DFT results

formula	symmetry	functional	result
CsBaFe2Cl8	C2/m	HSE06	calculated energy gap 0.00 eV
Ti2NbBi	P4/mmm	r²SCAN	titanium 3d density of states at the Fermi energy per eV per titanium atom 0.94; niobium 4d density of states at the Fermi energy per eV per niobium atom 0.42; bismuth 6s density of states at the Fermi energy per eV per bismuth atom 0.022; bismuth 6p density of states at the Fermi energy per eV per bismuth atom 0.16
La5Y3Se8	R-3m	r²SCAN+rVV10	mean Bader charge on lanthanum atoms 1.48 e; mean Bader charge on yttrium atoms 1.75 e; mean Bader charge on selenium atoms -1.58 e
SrCeI4	C2/c	HSE06	calculated energy gap 0.87 eV
Hg2(H4TeO6)(H6TeO6)·2H2O	P-1	r²SCAN+rVV10	electron effective mass along an axis tilted 11 degrees from [101] 0.50 m₀; m_e* at 14° from the (010) plane normal 1.5 m₀; electron effective mass along an axis tilted 17 degrees from [10−1] 6.4 m₀
Ba4Hf3TiO12	Amm2	r²SCAN	energy separation between the two highest valence bands 0.00 eV
KEuPdO3	C2/m	r²SCAN	electron effective mass along b 8.4 m₀; electron mass 2° off the a-axis 14 m₀
Na6OSI2	Fm-3m	r²SCAN	calculated minimum direct band gap with spin-orbit coupling 2.90 eV
PrAlGe	I41md	r²SCAN	unscreened plasma frequency 1.24 eV; root-mean-square Fermi velocity 5.10 ×10⁵ m/s; resistivity–mean free path product (ρλ) 177 ×10⁻¹⁶ Ω m²; minimum plasma frequency 0.97 eV; maximum plasma energy ħω_p 1.35 eV; figure of merit ρλ along the optimal transport axis 155 ×10⁻¹⁶ Ω m²
Hf6Ni16Ge7	Fm-3m	r²SCAN	unscreened free-electron (Drude) plasma energy 2.20 eV; first (lowest) plasmon energy 19.05 eV; localized surface plasmon resonance quality factor −ε_1/ε_2 at 633 nm 0.07; absorptance averaged over the solar spectrum in the opaque limit 42 %; T_vis of a 10 nm film 23 %; interband ε_2 averaged over 800–2500 nm 44
Ag3Sc2GeSe6	C2/m	r²SCAN	450 nm reflectance 39 %; 550 nm reflectance 34 %; 633 nm reflectance 32 %; 650 nm reflectance 33 %
C7H10N2O5	P21	r²SCAN+rVV10 shifted to the HSE06 gap	long-wavelength refractive index 1.68; high-frequency dielectric constant 2.82; n(589 nm) 1.70; long-wavelength refractive-index anisotropy 0.192; Δn at 589 nm 0.208; V-number 45
ZrNbFe4	F-43m	r²SCAN	average volume per atom 14.3 Å³ per atom
ScZn2Al2	I4/mmm	r²SCAN	ΔE_f -0.32 eV per atom
Mg6PtCu2	Immm	r²SCAN	interband part of Im ε(ω) at a photon energy of 3 eV 6.7; interband part of Im ε(ω) at a photon energy of 5 eV 3.1
Ru2NbIn	Fm-3m	r²SCAN	density of electronic states at ε_F 0.043 per eV per atom